{"formula": "ordered Ga0.25Al0.75P0.75As0.25", "sg": "P3m1", "xc": "r2SCAN+D3(BJ)", "total (electronic + ionic) dielectric constant": 10.1}
{"formula": "Mg3GeSe4", "sg": "I-42m", "xc": "PBEsol", "total (electronic + ionic) dielectric constant": 10.2}
{"formula": "LuIn3C6N12", "sg": "R3", "xc": "r2SCAN", "total (electronic + ionic) dielectric constant": 8.9}
{"formula": "Cs2NaIrCl6", "sg": "P-3m1", "xc": "r2SCAN", "total (electronic + ionic) dielectric constant": 5.6}
{"formula": "KInS2", "sg": "P3m1", "xc": "PBEsol", "total (electronic + ionic) dielectric constant": 11.3}
{"formula": "ordered Rb0.5K1.5Po", "sg": "P-4m2", "xc": "PBEsol", "total (electronic + ionic) dielectric constant": 6.5}
{"formula": "SrMg4S5", "sg": "C2/m", "xc": "r2SCAN", "total (electronic + ionic) dielectric constant": 18.5}
{"formula": "TeSeO6", "sg": "R-3", "case": "-1.2% uniaxial strain along [0001]", "xc": "PBEsol", "remark": "doubtful", "total (electronic + ionic) dielectric constant": 19.3}
{"formula": "LiYS2", "sg": "I41/amd", "xc": "PBEsol", "total (electronic + ionic) dielectric constant": 20.3}
{"formula": "lithium niobate-type MgTiO3", "case": "+1% biaxial strain in the (10-10) plane", "xc": "PBEsol", "total (electronic + ionic) dielectric constant": 23.5, "measured": "unstrained MgTiO3 (R-3): static permittivity 16 (microwave circulator material)"}
{"formula": "NaAg2ScCl6", "sg": "R-3", "case": "+2% uniaxial strain along [1-100], other dimensions held", "xc": "r2SCAN", "total (electronic + ionic) dielectric constant": 10.3}
{"formula": "IrPS", "sg": "P213", "xc": "r2SCAN", "total (electronic + ionic) dielectric constant": 15.6}
{"formula": "ZnAl2SnN4", "sg": "I-4", "xc": "r2SCAN+D3(BJ)", "total (electronic + ionic) dielectric constant": 9.5}
{"formula": "ordered Al0.5Sc0.5N", "sg": "C2/m", "case": "-1.5% biaxial strain in the (100) plane", "xc": "r2SCAN", "total (electronic + ionic) dielectric constant": 40.0}
{"formula": "AlGa3SiO8", "sg": "Cm", "xc": "PBEsol", "total (electronic + ionic) dielectric constant": 10.2}
{"formula": "CuNbO3", "sg": "C2/m", "case": "-3% biaxial strain in the (100) plane", "xc": "PBEsol", "remark": "doubtful", "total (electronic + ionic) dielectric constant": 20.7}
{"formula": "SrZnC2O6", "sg": "R-3", "case": "-0.75% biaxial strain in the (10-10) plane", "xc": "r2SCAN", "total (electronic + ionic) dielectric constant": 11.8}
{"formula": "Cd2Zn4SeS5", "sg": "P1", "case": "+1% uniaxial strain along [001]", "xc": "PBEsol", "total (electronic + ionic) dielectric constant": 9.7}
{"formula": "Sc3In2GaN6", "sg": "P-3m1", "xc": "PBEsol", "total (electronic + ionic) dielectric constant": 44.7}
{"formula": "Fr3TeS", "sg": "P-6", "xc": "PBEsol", "total (electronic + ionic) dielectric constant": 8.7}
{"formula": "KTlTeSe4", "sg": "Cm", "case": "+2.4% biaxial strain in the (001) plane", "xc": "PBEsol", "remark": "doubtful", "total (electronic + ionic) dielectric constant": 31.8}
{"formula": "Zn3AsClI2", "sg": "Pm", "xc": "PBEsol", "remark": "doubtful", "total (electronic + ionic) dielectric constant": 11.2}
{"formula": "LaCoPoO6", "sg": "P312", "case": "+4.5% biaxial strain in the (0001) plane, other dimensions held", "xc": "r2SCAN", "remark": "doubtful", "total (electronic + ionic) dielectric constant": 20.9}
{"formula": "Cs2BaCd2Se4", "sg": "C2/m", "case": "+3.6% uniaxial strain along [100]", "xc": "PBEsol", "total (electronic + ionic) dielectric constant": 11.5}